DFT results

r2SCAN+rVV10 run on slab model of the orthorhombic Pca21 Hf0.5Zr0.5O2 (001) surface (free-standing, 6 cation layers), polar axis c, Hf and Zr in alternate planes, with 1 × (O replaced by N on the positive face and H⁺ added on the negative face) per 26 Å² cell (remark: not checked against measurements; rough, as the bare film leaves this phase) finished: reaction energy ΔE_r of the bare film with NH3, releasing H2O, per pair of charges placed on the faces (negative if exothermic) = 2.899 eV
one-shot HSE06 on r2SCAN+rVV10 orbitals and geometries run on a free-standing (100) film of 6 cation layers cut from polar orthorhombic (Pca21) ZrO2, polar axis c, with 1 × (O replaced by 2 F) on each face per 26 Å² cell (remark: not checked against measurements; the bare film is only metastable) finished: E(products) − E(reactants) per O replaced by 2 F when the clean slab reacts with HF and liberates H2O = -2.401 eV, IP − IP_bare (each from the bulk valence band edge and averaged over both faces) = 0.40 eV
LDA on r2SCAN+rVV10 geometries run on t-HfO2 (101) slab in vacuum (P42/nmc, 5 cation layers), indexed on a 3.6 × 3.6 × 5.2 Å cell, with 3 NH3 taken up on each face per 45 Å² cell (remark: not checked against measurements; the bare film is only metastable; it may have no barrier to the lower form; only metastable) finished: ΔE_ads per NH3 vs. the bare slab (exothermic if negative) = -1.357 eV